| formula | space group | case | functional | remark | result |
|---|---|---|---|---|---|
| MoReS₃Te | Pmn2₁, no. 31 | sheet, 2-layer | r2SCAN+D3(BJ)-ATM | doubtful | electron work function 4.44 eV |
| Gd₂OS₂(110) slab | P2₁/c, no. 14 | film thickness 10.6 Å | HSE06 hybrid DFT | - | computed band gap 2.88 eV |
| Hf₃TiC₂N₂ | C2/m, no. 12 | neutral Hf vacancy (site 3 of 4), 48-atom supercell, elemental reference states | PET-MAD-S 1.6 (machine-learned potential) | - | E_f 2.37 eV |
| TaMoRu₂Ni₂Si₆ | Cm, no. 8 | - | r2SCAN meta-GGA | - | mean atomic volume 14.9 A^3/atom |
| La₄PdAg₃ | P4/mmm, no. 123 | Li on the Ag site (14-fold site), 1/12 substitution | AM05 | - | D(E) averaged from about 0.4 eV below to about 0.4 eV above EF 1.054 states/eV per atom |
| Ti₅Pt₃ | P6₃/mcm, no. 193 | neutral Ti vacancy (8-fold site), Ti-rich environment, 32 atoms per supercell | HSE06 hybrid DFT | doubtful: it includes the strain energy of another functional's geometry | E_f 1.62 eV |
| Mg₃IrCu₂(10-10) slab | P-3m1, no. 164 | film thickness 7.6 Å | r2SCAN+SOC | - | electron work function 3.43 eV |
| Nb₂C | P-3m1, no. 164 | Ru on the Nb site, 1/18 substitution | DFT (PBEsol) | - | ΔE_sub 1.07 eV |
| MgCd₆Se₃Te₄ | R3m, no. 160 | In on the Cd site (site 5 of 6), 1/18 substitution | DFT-LDA | doubtful | M_tot per cell 0.485 μ_B; largest local magnetic moment (spin contribution) 0.093 μ_B |
| ScTi₂Ru₃ | P4/mmm, no. 123 | Au on the Ru site (next to 6 Ru and 8 Ti), 1/12 substitution | r2SCAN+rVV10 | doubtful | D(E) averaged from about 0.4 eV below to about 0.4 eV above EF 0.304 states/eV per atom |
| YGe | Pnma | In substituting for Ge, 1 in 16 | DFT (PBEsol) | - | D(E) averaged from about 0.4 eV below to about 0.4 eV above EF 0.514 states/eV per atom |
| Cs₂GeI₄ | I4/mmm, no. 139 | - | DFT (PBEsol) | - | lowest Γ-point phonon frequency excluding acoustic modes (imaginary reported as negative) 30.93 cm^-1 |